DFT results

| Formula | Symmetry | Theory | Result |
|---|---|---|---|
| monoclinic In(NO3)3 | Cc | DFT (r2SCAN) | ∂Eg/∂p -91.6 meV/GPa; calculated ∂Eg/∂(ln V) 1.04 eV; calculated change in the smallest direct energy gap per unit volumetric strain 1.01 eV; B 11.4 GPa |
| cubic Ag3Te | Pm-3m | DFT (r2SCAN) | ΔHf 0.02 eV per atom |
| monoclinic La4B4Cl5 | C2/m | DFT (r2SCAN) | ΔHf -1.77 eV per atom |
| cubic Tm3Ni6Al2 | Im-3m | DFT (r2SCAN) | bare conduction-electron plasma energy Ep 2.41 eV; position of the lowest plasmon resonance 14.67 eV; negative of the ratio of the real to the imaginary part of the permittivity at 633 nm 0.26; solar absorptivity of the opaque material 39 %; light transmittance τv of a 10 nm layer 21 %; average interband dielectric loss factor ε″ over the 800–2500 nm band 45 |
| triclinic C10H10N8Ni | P-1 | r2SCAN+rVV10 | atomic volume 10.2 Å^3/atom |
| tetragonal IrPd2Zn3 | P4/mmm | DFT (r2SCAN) | ΔHf -0.49 eV per atom |
| trigonal ordered Ta0.75Nb0.25Mn2 | P3m1 | DFT (r2SCAN) | maximum sphere-projected spin moment 2.83 μB |
| tetragonal CaSi3 | I4/mmm | DFT (r2SCAN) | reflectance dip wavelength 480 nm; dip reflectance 52 % |